Crystal & Space group & Theory & Formation energy per atom [eV atom⁻¹] & observed \\
\hline
cubic Pt$_2$CuZn & Fm-3m, no. 225 & r2SCAN & -0.4 & - \\
colquiriite-type lithium strontium hexafluoroaluminate & - & r2SCAN & -3.9 & - \\
trigonal Pa$_2$N$_2$Te & P-3m1, no. 164 & r2SCAN+rVV10 & -1.8 & - \\
orthorhombic Ba$_2$CuFeO$_5$ & Pmc2$_1$, no. 26 & r2SCAN+U & -2.0 & - \\
rhombohedral ScMo$_6$S$_8$ & R-3, no. 148 & r2SCAN & -1.0 & - \\
rhombohedral Cu$_3$Ga$_4$Al & R-3m, no. 166 & r2SCAN & -0.1 & - \\
rhombohedral Sc$_2$MgZrAs$_4$ & R3m, no. 160 & r2SCAN & -1.3 & - \\
hexagonal KCuTe & P6$_3$/mmc, no. 194 & r2SCAN+rVV10 & -0.7 & - \\
orthorhombic ZrBi & Cmcm, no. 63 & r2SCAN & -0.5 & - \\
tetragonal LaNiSnGe$_2$ & I4mm, no. 107 & r2SCAN & -0.6 & - \\
cubic sodium potassium fluorosilicate & F-43m, no. 216 & r2SCAN & -3.4 & - \\
rhombohedral Ta$_2$In$_2$C & R-3m, no. 166 & r2SCAN & -0.3 & - \\
OsZn2H6 & Fm-3m & r2SCAN & 0.0 & - \\
Th2Au & I4/mcm & r2SCAN & -0.5 & - \\
tetragonal ZrIr$_4$AuAl$_2$ & P4/mmm, no. 123 & r2SCAN & -0.8 & - \\
ScRh3B & Pm-3m & r2SCAN+rVV10 & -0.8 & - \\
orthorhombic Ba$_2$CdCl$_2$F$_4$ & Ccce, no. 68 & r2SCAN+rVV10 & -3.3 & - \\
trigonal Nd$_2$TeS$_2$ & P-3m1, no. 164 & r2SCAN+rVV10 & -2.2 & - \\
rhombohedral PbZn$_2$SnO$_6$ & R-3, no. 148 & r2SCAN+rVV10 & -1.5 & - \\
tetragonal CaLa$_2$S$_3$F$_2$ & I4/mmm, no. 139 & r2SCAN & -3.1 & - \\
monoclinic NaAgO$_2$ & C2/m, no. 12 & r2SCAN & -0.8 & - \\
monoclinic Zr$_3$I$_2$Cl & Cm, no. 8 & optB86b-vdW & -0.9 & - \\
dolomite calcium magnesium dicarbonate & R-3, no. 148 & r2SCAN+rVV10 & -2.4 & formation enthalpy = -2328 kJ/mol, or -2.413 eV/atom (dolomite, 298 K) \\
NdNi2Si2 & I4/mmm & r2SCAN & -0.8 & - \\